Simulation summary

Formula; Symmetry; Functional; Calculated direct gap Eg,dir [eV]; measured
zinc-blende InP; F-43m; PBE0; 1.906; band gap 1.42 eV (zincblende, direct)